Calculated properties

formula; functional; Ta-O separation at the saddle point for the dissociating bond [angstrom]; rigid-slab imaginary frequency at the first-order saddle point, given as a positive number [cm⁻¹]; net adsorbate charge at the transition state from Bader analysis [e]; ΔZPE‡ (forward) [eV]
the reaction Ta(CH3O)4* → Ta(CH3O)3* + CH3O* on N-terminated ε-TaN(10-11); rev-vdW-DF2; 2.73; 132; -0.26; -0.06